NbW$_3$S$_7$Se (space group Pm, No. 6) (+0.75% [010] uniaxial strain) was studied in PBE+D3(BJ), where its lattice constant a equals 5.548 Å, its lattice constant b equals 3.230 Å, its lattice constant c equals 12.05 Å, its density equals 7.286 g/cm³, its mean distance to the nearest neighbour equals 2.422 Å and its shortest distance from S to its first shell of neighbours equals 2.402 Å.
Within r2SCAN, hexagonal vanadium diboride is found to have a lattice constant a of 2.987 Å, a lattice constant c of 3.018 Å, a density of 5.167 g/cm³ and a mean distance to the nearest neighbour of 1.914 Å. Measurements on VB2 (P6/mmm) find a = 2.998 Å and a density of 5.1 g/cm³ (hexagonal, theoretical density).
Pt7NiGe2Si6 (space group Pm) was studied in LDA, where its lattice constant a equals 8.101 Å, its lattice constant b equals 3.585 Å, its lattice constant c equals 8.115 Å, its density equals 12.27 g/cm³, its mean distance to the nearest neighbour equals 2.387 Å and its β of the conventional cell equals 93.73 °.
AgCu$_3$Ni$_2$Sn$_2$ (space group Pmm2, No. 25) (+1.5% [100] uniaxial strain) was studied in r2SCAN, where its lattice constant a equals 4.071 Å, its lattice constant b equals 4.041 Å, its lattice constant c equals 6.971 Å, its density equals 9.461 g/cm³, its mean distance to the nearest neighbour equals 2.628 Å and its shortest distance from Ag to its first shell of neighbours equals 2.723 Å.
Mn$_3$Ni$_2$AgP$_3$ (space group Amm2, No. 38) ((001)-plane biaxial strain: +1.6%) was studied in PBEsol, where its lattice constant a equals 3.481 Å, its lattice constant b equals 10.17 Å, its lattice constant c equals 6.180 Å, its density equals 7.333 g/cm³, its mean distance to the nearest neighbour equals 2.262 Å and its shortest distance from Ag to its first shell of neighbours equals 2.399 Å.
Mg3Zn5S4Se4 (space group Pm) (-0.75% uniaxial strain along [010]) was studied in PBEsol, where its lattice constant a equals 9.471 Å, its lattice constant b equals 3.924 Å, its lattice constant c equals 9.478 Å, its density equals 3.985 g/cm³, its mean distance to the nearest neighbour equals 2.384 Å and its shortest distance from Se to its first shell of neighbours equals 2.423 Å.
Within r2SCAN, SrFe$_2$HfO$_6$ (space group R3, No. 146) ((0001)-plane biaxial strain: +2%) is found to have a lattice constant a of 5.488 Å, a lattice constant c of 13.84 Å, a density of 6.537 g/cm³, a mean distance to the nearest neighbour of 2.026 Å, a shortest distance from Sr to its first shell of neighbours of 2.443 Å and a longest distance from Sr to its first shell of neighbours of 2.679 Å.
Within r2SCAN, CdHgZn$_2$S$_4$ (space group Cm, No. 8) (at p = 1.5 GPa) is found to have a lattice constant a of 14.81 Å, a lattice constant b of 3.935 Å, a lattice constant c of 6.805 Å, a density of 5.389 g/cm³, a mean distance to the nearest neighbour of 2.370 Å and a shortest distance from Hg to its first shell of neighbours of 2.494 Å.
GaInAsBi (space group P3m1) (+1% biaxial strain in the (11-20) plane) was studied in LDA, where its lattice constant a equals 4.346 Å, its lattice constant c equals 7.194 Å, its density equals 6.667 g/cm³, its mean distance to the nearest neighbour equals 2.565 Å, its shortest distance from In to its first shell of neighbours equals 2.639 Å and its longest distance from In to its first shell of neighbours equals 2.889 Å.
Within PBE, Hf2NbTi2C5 (space group R3m) (-1.5% biaxial strain in the (0001) plane) is found to have a lattice constant a of 3.135 Å, a lattice constant c of 39.14 Å, a density of 9.056 g/cm³, a mean distance to the nearest neighbour of 2.212 Å, a shortest distance from C to its first shell of neighbours of 2.184 Å and a longest distance from C to its first shell of neighbours of 2.290 Å.
Within PBE, RuIrSi$_4$ (space group R$\bar{3}$m, No. 166) ((0001)-plane biaxial strain: +0.5%) is found to have a lattice constant a of 4.050 Å, a lattice constant c of 19.61 Å, a density of 7.251 g/cm³, a mean distance to the nearest neighbour of 2.460 Å, a shortest distance from Si to its first shell of neighbours of 2.451 Å and a longest distance from Si to its first shell of neighbours of 2.491 Å.
Within PBE+D3(BJ), TiW$_2$MoS$_8$ (space group P3m1, No. 156) (+3% [11$\bar{2}$0] uniaxial strain) is found to have a lattice constant a of 3.188 Å, a lattice constant c of 23.90 Å, a density of 5.954 g/cm³, a mean distance to the nearest neighbour of 2.400 Å, a shortest distance from W to its first shell of neighbours of 2.403 Å and a longest distance from W to its first shell of neighbours of 2.429 Å.
alpha-Sn (space group Fd-3m) was studied in PBEsol, where its lattice constant a equals 6.540 Å, its density equals 5.639 g/cm³, its mean distance to the nearest neighbour equals 2.832 Å, its shortest distance from Sn to its first shell of neighbours equals 2.832 Å and its longest distance from Sn to its first shell of neighbours equals 2.832 Å. In experiments on it, a = 6.489 Å (α, diamond, below 13 C) and the density is 5.75 g/cm³ (gray tin).
Within PBEsol, ordered Ga$_{0.5}$Al$_{0.5}$As (space group P$\bar{4}$m2, No. 115) ((001)-plane biaxial strain: -1.5%) is found to have a lattice constant a of 3.955 Å, a lattice constant c of 11.48 Å, a density of 4.560 g/cm³, a mean distance to the nearest neighbour of 2.442 Å, a shortest distance from Al to its first shell of neighbours of 2.445 Å and a longest distance from Al to its first shell of neighbours of 2.447 Å.
AgFeCrF$_6$ (space group P4$_2$nm, No. 102) was studied in PBE+U, where its lattice constant a equals 5.044 Å and its lattice constant c equals 9.874 Å.
Within PBEsol, ordered In$_{0.25}$Al$_{0.75}$P (space group Pm, No. 6) (at p = 1.5 GPa) is found to have a lattice constant a of 6.420 Å, a lattice constant b of 3.905 Å, a lattice constant c of 6.765 Å, a density of 3.130 g/cm³, a mean distance to the nearest neighbour of 2.369 Å and a shortest distance from P to its first shell of neighbours of 2.324 Å.